Calculated properties

W [Im-3m], free-standing (111) slab, 0.46 nm thick,, 5 atomic layers thick, [1-21] transport direction, T = 300 K by r2SCAN (remark: not checked against measurements; very sensitive to the Fermi level) → ratio to the bulk's conductivity (at the same constant relaxation time) 0.159
Al3Sc [Pm-3m], free-standing (111) slab, 0.71 nm thick,, 3 atomic layers thick, top surface covered by an ordered oxygen overlayer at 3.5 atoms nm⁻², T = 300 K, current ∥ [1-21] by PBEsol on rescaled r2SCAN geometries (remark: not checked against measurements) → ratio to the bulk's conductivity (at the same constant relaxation time) 0.339
RuAl [Pm-3m], free-standing 0.43 nm thick (111) film, 5 atomic layers, both faces Al-terminated, 300 K, current along [10-1] by PBEsol + non-self-consistent spin-orbit coupling on rescaled r2SCAN geometries (remark: not checked against measurements; functionals differ widely on its moments) → ratio to the bulk's conductivity (at the same constant relaxation time) 0.295
VSi2 [P6_222], free-standing (0001) slab, 0.21 nm thick,, 1-atomic-layer slab, [10-10] transport direction, 300 K by RPBE on rescaled r2SCAN geometries (remark: not checked against measurements) → ratio to the bulk's conductivity (at the same constant relaxation time) 11.2
RuSi [Pm-3m], free-standing (111) slab, 1.09 nm thick,, 13 atomic layers thick, Si-terminated top and bottom, current in the [1-21] direction at 300 K by PBEsol on rescaled r2SCAN geometries (remark: not checked against measurements) → ratio to the bulk's conductivity (at the same constant relaxation time) 0.925